{"compound": "SrHBr", "space_group": "P4/nmm", "method": "r²SCAN+U, at the excited state's structure", "Eu²⁺ 5d electron binding energy relative to the conduction band edge [eV]": 0.64}